First-principles data

1. MgLa2HfO6, (11-20) film, about 11 Å thick, with Se for the outermost O: DFT-PBEsol electron affinity 4.14 eV
2. actinium cobalt chloride Ac<sub>4</sub>CoCl<sub>5</sub> (Immm), (1 0 0)-oriented surface, 8.0 Å slab: DFT-r2SCAN electron affinity 2.38 eV
3. BaSrRu2O6 (I-42m), (100) surface, 8.3 Å film: DFT-HSE06 (remark: doubtful) electron affinity 4.36 eV
4. indium sulfide In<sub>2</sub>S<sub>3</sub> (Imm2), (1 1 0)-oriented surface, 11.2 Å slab: DFT-HSE06 electron affinity 4.44 eV
5. CdCu<sub>2</sub>SSe<sub>3</sub>Si (Cm), (0 1 0)-oriented surface, 11.9 Å slab: DFT-r2SCAN electron affinity 4.23 eV
6. calcium mercury iodide Ca<sub>2</sub>HgI<sub>4</sub> (R-3m), 2D sheet, 2-layer: r2SCAN+rVV10 electron affinity 2.81 eV
7. lanthanum bismuth oxide LaBiO<sub>4</sub> (C2/c), (0 0 1)-oriented surface, 4.1 Å slab: DFT-HSE06 electron affinity 4.19 eV
8. rubidium silver niobium sulfide Rb<sub>2</sub>AgNbS<sub>4</sub> (Fddd), (0 1 0)-oriented surface, 13.5 Å slab: DFT-r2SCAN electron affinity 3.09 eV
9. SnZnGe2O6 (C2/c), (010) surface, 10.2 Å film: vdW-DF-C09 electron affinity 4.03 eV
10. calcium molybdenum oxide CaMoO<sub>4</sub> (I4<sub>1</sub>/amd), (1 1 0)-oriented surface, 7.8 Å slab: DFT-HSE06 electron affinity 3.40 eV
11. TeO3 (C2/m), sheet, 3 layers: r2SCAN+rVV10 electron affinity 6.41 eV
12. lead mercury sulfide Pb<sub>2</sub>HgS<sub>3</sub> (C2/m), (0 1 0)-oriented surface, 14.8 Å slab: LAK electron affinity 4.04 eV
13. In2AlAsSb2 (I-4m2), (100) surface, 4.4 Å film: DFT-r2SCAN electron affinity 3.85 eV
14. BrCsHgI<sub>2</sub> (P2<sub>1</sub>/m), (1 0 0)-oriented surface, 7.8 Å slab: DFT-HSE06 electron affinity 2.92 eV
15. F<sub>6</sub>KP (R-3), (11-20)-oriented surface, 14.6 Å slab: PBEsol+D3 electron affinity 1.65 eV
16. lithium strontium arsenide LiSrAs (Pnma), (0 1 0)-oriented surface, 4.5 Å slab: PBEsol+D3 electron affinity 1.67 eV
17. As<sub>2</sub>Ga<sub>2</sub>InSb (I-4m2), (1 0 0)-oriented surface, 10.5 Å slab: HSE12 electron affinity 3.84 eV
18. Al2BAs3 (Imm2), (010) surface, 5.7 Å film: DFT-HSE06 electron affinity 4.24 eV
19. Ge<sub>2</sub>N<sub>4</sub>Si (P2<sub>1</sub>/m), (0 1 0)-oriented surface, 7.6 Å slab: HSE06@PBE electron affinity 4.46 eV
20. AsGa<sub>2</sub>InSb<sub>2</sub> (Cm), (0 1 0)-oriented surface, 6.5 Å slab: DFT-HSE06 electron affinity 4.33 eV
21. ordered Cs<sub>0.6</sub>Rb<sub>0.4</sub>I (C2/m), (1 0 0)-oriented surface, 7.6 Å slab: DFT-r2SCAN electron affinity 1.55 eV
22. yttrium scandium indium nitride YSc<sub>2</sub>In<sub>2</sub>N<sub>5</sub> (I4/mmm), (1 1 0)-oriented surface, 9.3 Å slab: DFT-PBEsol electron affinity 3.57 eV
23. InNbO4 (P2/c), (001) surface, 7.7 Å film: DFT-HSE06 electron affinity 3.43 eV
24. B3N2P (I-4m2), (100) surface, 5.5 Å film: HISS electron affinity 3.80 eV
25. magnesium silver chloride MgAgCl<sub>3</sub> (P2<sub>1</sub>/m), (0 1 0)-oriented surface, 13.0 Å slab: DFT-PBEsol electron affinity 3.68 eV
26. ordered In<sub>0.25</sub>Al<sub>0.75</sub>P<sub>0.75</sub>As<sub>0.25</sub> (Cm), (0 1 0)-oriented surface, 7.9 Å slab: DFT-HSE06 electron affinity 3.98 eV
27. potassium sodium palladium selenide KNaPdSe<sub>2</sub> (Cmc2<sub>1</sub>), (1 1 0)-oriented surface, 7.1 Å slab: WC electron affinity 3.00 eV
28. Na<sub>2</sub>O<sub>6</sub>TeTi (R-3), (11-20)-oriented surface, 10.8 Å slab: r2SCAN+D3(BJ)-ATM electron affinity 4.57 eV
29. ordered Cd<sub>0.6</sub>Zn<sub>0.4</sub>S (C2), (1 0 0)-oriented surface, 8.9 Å slab: r2SCAN+D4 electron affinity 4.57 eV
30. Ca-Zn-Bi compound CaZn<sub>2</sub>Bi<sub>2</sub> (P-3m1), (10-11)-oriented surface, 10.4 Å slab: DFT-PBEsol electron affinity 3.86 eV
31. cesium uranium oxide Cs<sub>2</sub>UO<sub>4</sub> (I4/mmm), (1 0 0)-oriented surface, 4.4 Å slab: r2SCAN+D3(BJ)-ATM electron affinity 1.67 eV
32. silver thallium iodide AgTlI<sub>2</sub> (I4/mcm), (1 0 0)-oriented surface, 8.2 Å slab: DFT-HSE06 electron affinity 4.03 eV